Calculated properties

Crystal, Symmetry, Method, Remark, Result
Fe₂InTi, P4/mmm, PBEsol, -, magnetocrystalline anisotropy per volume (positive for an easy axis) -0.283 MJ/m³; orbital moment of the most magnetic element 0.028 μB; Poisson's ratio (Hill average) 0.284; longitudinal speed of sound in a polycrystal 5.920 km/s; transverse speed of sound in a polycrystal 3.250 km/s; elastic Debye temperature 453.2 K
AgBaZn₆, P4/mmm, BEEF-vdW, -, density of states within about 0.2 eV of the Fermi level 0.511 states/eV per atom
NbWIrCu, Pmm2, r2SCAN, -, formation energy -0.11 eV per atom
Co₂MnNi, P4/mmm, PBEsol, not the ground state; doubtful, bulk modulus 278 GPa